First-principles data

compound, space group, system, method, remark, ²⁷Al principal hyperfine constant Aii (smallest in magnitude) [MHz], intermediate-magnitude principal value of the ²⁷Al hyperfine tensor [MHz], ²⁷Al principal hyperfine constant Aii (largest in magnitude) [MHz]
wurtzite AlN, P63mc, "B on Al's site next to interstitial N, charge +2, spin 1/2, about Cs symmetry, nucleus: Al with 4 N at 1.85 to 1.94 Å, 2.74 Å from the atom with the most spin, mean of 2 alike", HSE06, the isotropic part lacks core polarization, 35.9, 36.4, 48.2
θ-Al2O3, "C2/m, monoclinic", "defect pair of Ga incorporated on the Al sublattice and Hf incorporated on the Al sublattice, charge 0, spin 1/2, on the Al site with 4 O at a mean 1.77 Å and the Al site with 6 O at a mean 1.93 Å, about C1 symmetry, nucleus: Al with 6 O at 1.79 to 2.01 Å, 3.06 Å from the atom with the most spin", HSE06, this charge is never the stable one; the isotropic part lacks core polarization, 61.3, 61.5, 68.4